Crystal	Case	Theory	Remark	Result
H–Si(110) (every top-layer Si singly H-terminated)	reaction Mo(CO)6 → Mo(CO)5* + CO, 1.25 nm² cell, gas at 10 Pa	transition-state theory on r2SCAN+rVV10	this method missed its lab check on sticking probabilities	E$_a$(from adsorbed state, 250 °C) in the Arrhenius rate law 1.50 eV; log10 of the frequency factor for reaction of the adsorbed molecule in s⁻¹ at 250 °C 13.2; log k (base 10, k in s⁻¹) for the surface reaction from the adsorbed state at 250 °C -1.3; log10 of the reverse rate constant in s⁻¹ at 250 °C 5.2; log10 of the reaction probability per surface collision at 250 °C -15.6
amorphous SiO2 with 4.1 OH per nm²	reaction RuCpEt(CO)2 → Ru(C5H5)Et(CO)* + CO (RuCpEt(CO)2 = dicarbonyl(cyclopentadienyl)(ethyl)ruthenium) at a full inhibitor layer of bis(dimethylamino)dimethylsilane (bound by SiMe2(NMe2)2 + H* → SiC4H12N* + C2H7N; 2.1 per nm²), 1.45 nm² cell	HSE06-D3(BJ)//r2SCAN+rVV10	not checked against measurements; from a constrained structure, not a true saddle; one patch of a glass that a learned potential made; the slab has a lower form	E$_{TS}$ − E(separated reactants) 2.09 eV; activation energy from the adsorbed state 2.89 eV; shift of the transition-state energy by the inhibitor, inhibited less uninhibited surface, each at its best site 0.79 eV
bare TiN(100) slab	reaction Cu(dmap)2 → Cu(dmap)* + dmap* (Cu(dmap)2 = bis(1-dimethylamino-2-propoxo)copper) at a full inhibitor layer of aniline (bound by aniline → C6H6N* + ½ H2; 4.5 per nm²), 1.78 nm² cell, gas at 10 Pa	transition-state theory on optB88-vdW//r2SCAN+rVV10	not checked against measurements; a surface atom is drawn up, over an unknown barrier; from a constrained structure, not a true saddle; with estimated vibrations	log10 of the reaction probability per surface collision at 250 °C -43.4
Ru(0001) surface covered by a quarter monolayer of oxygen on hcp sites in a (2×2) pattern	reaction MoCl5 → MoCl4* + Cl* at a full inhibitor layer of aniline (bound by aniline → C6H6N* + ½ H2; 4.0 per nm²), less one molecule per cell,, 1.76 nm² cell, gas at 10 Pa	transition-state theory on optB88-vdW//r2SCAN+rVV10	not checked against measurements; the product can fall back, so it assumes a further step that takes 1 s; with estimated vibrations	log10 of the net rate per site in s⁻¹ at 250 °C, for this reaction in the absence of competing ones -6.2; log10 of the net rate per site in s⁻¹ at 400 °C, for this reaction in the absence of competing ones -4.6; log10 of the net rate per site in s⁻¹ at 550 °C, for this reaction in the absence of competing ones -3.7
disordered RuO2 layer on Ru(0001), with 3.8 OH per nm² (a model of ruthenium's native oxide)	MoCl5 adsorbed on a full inhibitor layer of aniline (bound by aniline + OH* → C6H6N* + H2O; 3.8 per nm²), 1.57 nm² cell	transition-state theory on optB88-vdW//r2SCAN+rVV10	not checked against measurements; its electronic state is in doubt; one patch of a glass that a learned potential made; the adsorbed precursor is ionized, so this holds only at about one per cell; with estimated vibrations	Arrhenius desorption activation energy of the intact molecule at 400 °C 0.97 eV; log10 of the molecular desorption rate constant in s⁻¹ at 250 °C 7.4; log10 of the molecular desorption rate constant in s⁻¹ at 400 °C 9.6; log10 of the molecular desorption rate constant in s⁻¹ at 550 °C 10.9
product state of O-H* + RuCp2 → O-Ru(C$_5$H$_5$)* + CpH on amorphous Ta$_2$O$_5$ with 4.7 OH per nm²	reaction Ru(C5H5)* + H2 → RuH* + CpH, 1.27 nm² cell	HSE06-D3(BJ)//r2SCAN+rVV10	not checked against measurements; from a constrained structure, not a true saddle; one patch of a glass that a learned potential made; the reference surface relaxed to a lower form; the slab has a lower form	E$_{TS}$ − E(separated reactants) 0.29 eV
bare W(110) surface	HfCl4 adsorbed on a full inhibitor layer of butanethiol (bound by BuSH → C4H9S* + ½ H2; 6.1 per nm²), 1.48 nm² cell	r2SCAN+rVV10	not checked against measurements	molecular adsorption energy, E(surface + molecule) − E(surface) − E(molecule) -0.31 eV
clean amorphous Al$_2$O$_3$	reaction Ru(dmbd)(CO)3 → RuC9H10O3* (in which its C bonds to the surface's O; Ru(dmbd)(CO)3 = tricarbonyl(2,3-dimethylbutadiene)ruthenium), 1.11 nm² cell, gas at 10 Pa	transition-state theory on ωB97M-V//r2SCAN+rVV10	r2SCAN+rVV10 missed its lab check on sticking probabilities; one patch of a glass that a learned potential made	E$_a$(from adsorbed state, 250 °C) in the Arrhenius rate law 0.38 eV; log k (base 10, k in s⁻¹) for the surface reaction from the adsorbed state at 250 °C 9.3; log10 of the reverse rate constant in s⁻¹ at 250 °C 7.9; log10 of the forward turnover frequency in s⁻¹ at 250 °C, neglecting the reverse reaction 3.8
a-HfO$_2$ slab with 6.7 surface OH per nm²	reaction O-H* + HfCp(OMe)3 → O-Hf(C5H5)(OMe)2* + MeOH (HfCp(OMe)3 = (cyclopentadienyl)trimethoxohafnium) at a full inhibitor layer of (dimethylamino)trimethylsilane (bound by SiMe3(NMe2) + H* → SiC3H9* + C2H7N; 2.5 per nm²), less one molecule per cell,, 1.19 nm² cell, gas at 10 Pa	transition-state theory on r2SCAN+rVV10	not checked against measurements; one patch of a glass that a learned potential made; with estimated vibrations	E$_a$(from adsorbed state, 250 °C) in the Arrhenius rate law 0.85 eV; log10 of the frequency factor for reaction of the adsorbed molecule in s⁻¹ at 250 °C 13.1; log k (base 10, k in s⁻¹) for the surface reaction from the adsorbed state at 250 °C 4.9; log10 of the reaction probability per surface collision at 250 °C -4.3
Mo(110) surface covered by half a monolayer of oxygen on triply coordinated sites in a (2×1) pattern	reaction Hf(NEtMe)4 → Hf(NEtMe)3* + NEtMe* (Hf(NEtMe)4 = tetrakis(ethylmethylamido)hafnium), 1.12 nm² cell, gas at 10 Pa	transition-state theory on r2SCAN+rVV10	this method missed its lab check on sticking probabilities; a lower path may exist; crowded by its periodic images; the product can fall back, so it assumes a further step that takes 1 s	log10 of the net rate per site in s⁻¹ at 150 °C, for this reaction in the absence of competing ones -1.1; log10 of the net rate per site in s⁻¹ at 250 °C, for this reaction in the absence of competing ones -1.1; log10 of the net rate per site in s⁻¹ at 350 °C, for this reaction in the absence of competing ones -1.0; log10 of the net rate per site in s⁻¹ at 450 °C, for this reaction in the absence of competing ones -1.7
amorphous Si3N4 with 4.3 NH2 and 4.3 NH per nm², carrying the product of Ru(PhEt)(Et-chd) → Ru(PhEt)* + Et-chd	reaction Ru(PhEt)* + H2 → Ru(PhEt)(H2) (which leaves the surface, with the co-reactant's H-H bond parted), 1.16 nm² cell, gas at 10 Pa	transition-state theory on optB88-vdW//r2SCAN+rVV10	not checked against measurements; a higher saddle may lie on the way; a lower path may exist; a spin crossing wasn't calculated; an upper limit; includes a rearrangement of the surface; its edge-sharing tetrahedra may be unusually reactive; its electronic state is in doubt; one patch of a glass that a learned potential made; the precursor's own reaction is doubtful; the reference surface relaxed to a lower form; the slab has a lower form; the surface rearranged as it relaxed	E$_a$(from adsorbed state, 250 °C) in the Arrhenius rate law 0.33 eV; log k (base 10, k in s⁻¹) for the surface reaction from the adsorbed state at 250 °C 7.6
a-TiO$_2$ slab with 4.1 surface OH per nm²	TiCl4 adsorbed on a full inhibitor layer of acetylacetone (enol) (bound by Hacac + OH* → C5H7O2* + H2O; 2.0 per nm²), less one molecule per cell,, 1.46 nm² cell	ωB97M-V//r2SCAN+rVV10	not checked against measurements; a better pose may have been missed; one patch of a glass that a learned potential made	molecular adsorption energy, E(surface + molecule) − E(surface) − E(molecule) -1.00 eV
amorphous MoO3 with 4.1 OH per nm² (a model of molybdenum's native oxide)	reaction O-[C4H12NSi]* + Hf(NMe2)4 → O-Hf(NMe2)3* + [C4H12NSi]NMe2 (Hf(NMe2)4 = tetrakis(dimethylamido)hafnium) at a full inhibitor layer of bis(dimethylamino)dimethylsilane (bound by SiMe2(NMe2)2 + H* → SiC4H12N* + C2H7N; 2.0 per nm²), 1.46 nm² cell	HSE06-D3(BJ)//r2SCAN+rVV10	not checked against measurements; one patch of a glass that a learned potential made	net reaction energy with reactants and products at infinite separation 0.12 eV
bare Co(0001) surface	reaction Ru(acac)2(CO)2 → C12H13O6Ru* + H* (by C-H scission; Ru(acac)2(CO)2 = bis(acetylacetonato)dicarbonylruthenium), 1.47 nm² cell, gas at 10 Pa	transition-state theory on rev-vdW-DF2//r2SCAN+rVV10	this method missed its lab check on sticking probabilities; a higher saddle may lie on the way; an unconfirmed saddle; crowded by its periodic images; from a constrained structure, not a true saddle; the adsorbed molecule has a nearly broken bond	E$_a$(from adsorbed state, 250 °C) in the Arrhenius rate law 0.20 eV; log k (base 10, k in s⁻¹) for the surface reaction from the adsorbed state at 250 °C 11.0
bare Pt(111)	reaction C5H7O2* + H2O → Hacac + OH* at a full inhibitor layer of acetylacetone (enol) (bound by Hacac → C5H7O2* + ½ H2; 2.4 per nm²), 1.67 nm² cell	r2SCAN+rVV10	this method missed its lab check on layers' densities and losses; other bonds change too	ΔE$_{rxn}$ (separated reactants → adsorbed products) 0.23 eV; net reaction energy with reactants and products at infinite separation 1.28 eV; reaction energy for desorption of the gaseous product 1.05 eV
H-terminated Si$_{0.5}$Ge$_{0.5}$(100)-(2×1) (one H per dimer atom)	reaction Si-H* + MoCl5 → Si-MoCl4* + HCl, 1.22 nm² cell	HSE06-D3(BJ)//r2SCAN+rVV10 with a ωB97M-V cluster correction	not checked against measurements; one random arrangement of the alloy	ΔE$_{rxn}$ (separated reactants → adsorbed products) -1.10 eV; net reaction energy with reactants and products at infinite separation -0.80 eV; reaction energy for desorption of the gaseous product 0.30 eV